An ordered monolayer of the thiol C7H8S (R-SH → RS* + H*, R = benzyl, H* on a surface anion) on bare (001)-oriented monoclinic WO3 surface was studied in optB88-vdW on rev-vdW-DF2 geometries (remark: this kind of calculation missed its lab check; at one density or more, protons moved, so the layer isn't quite the equation's product), where its optimal packing density in terms of energy per molecule, comparing 1.84 and 3.69 equals 3.69 molecules/nm².
the reaction 5 HfN(s) + Hf(N(CH3)2)3Cp(g) → 2 Hf3N4(s) + 21/4 C(s) + 23/4 CH4(g) was studied in optB88-vdW//rev-vdW-DF2 (remark: this method missed its lab check, putting depositions too far uphill), where its reaction energy (electronic) equals -7.21 eV, its reaction Gibbs energy at 200 °C with all gaseous species at partial pressures of 1 bar equals -10.17 eV, its reaction Gibbs energy at 300 °C with all gaseous species at partial pressures of 1 bar equals -10.69 eV and its reaction Gibbs energy at 400 °C with all gaseous species at partial pressures of 1 bar equals -11.20 eV.
Within LAK on r2SCAN geometries, an O atom (bonded to 3 In and 1 Ga; 3.50 Å from the defect) at an O vacancy (charge 0; the missing O was bonded to 3 In; nearest metals In at 1.6 Å, In at 2.2 Å, In at 2.6 Å, In at 2.8 Å and Ga at 3.0 Å) in amorphous indium gallium oxide with an atomic In:Ga ratio of 3:1 (remark: such values missed their lab check; a learned potential made the glass) is found to have a NQCC C_Q for ¹⁷O of 1.96 MHz.
Within LDA on r2SCAN+rVV10 geometries, the Ru/o-Hf0.5Zr0.5O2/Ru stack in short circuit ((111)-oriented Pca2_1 film, (0001)-oriented metal) (6 cation planes thick, ordered alloy, hcp Ru strained to fit the film, abrupt single-domain model, polarization counted from cubic fluorite, with Ge in place of all the outermost cations at its top interface) (remark: not checked against measurements; such voltages were far off in lab checks, mostly with the wrong sign) is found to have an internal bias voltage at zero displacement field (top minus bottom electron barrier height) of 0.42 V.